Calculated properties

Task: estimate the r2SCAN result for a (110) slab of cubic IrPtSi [F-43m] (8.0 Å thin film).
Answer: surface energy 2.22 J/m²

Task: estimate the MACE-MPA-0 (machine-learned potential) result for a (010) slab of monoclinic HfNbNiSi2 [C2/m] (5.7 Å thin film).
Answer: surface energy 2.25 J/m²

Q: What does vdW-DF give for the (10-10) surface of Nb3V3Pt2 [R32] (8.1 Å film) (remark: doubtful: it includes the strain energy of another functional's geometry)?
A: The surface energy is 2.46 J/m².

Q: What does HSE06 give for a (010) slab of orthorhombic ordered NbNiGe0.5Si0.5 [Pmc21] (7.1 Å thin film) (remark: doubtful: it includes the strain energy of another functional's geometry)?
A: The surface energy is 2.56 J/m².